Calculated properties

Within r²SCAN+rVV10, the (110) face of rock-salt CaSe (outermost layer a half-occupied layer of CaSe, subsurface CaSe) is found to have a vertical relaxation of surface calcium (negative towards the centre of the slab) of -0.24 Å and a vertical relaxation of surface selenium (negative towards the centre of the slab) of -0.01 Å. The (10-11) face of Ba3In2Al3 (P63/mmc) (outermost layer Ba (out of BaAl), subsurface Al (out of BaAl) and Ba) was studied in DFT-r2SCAN, where its vacuum work function equals 2.51 eV.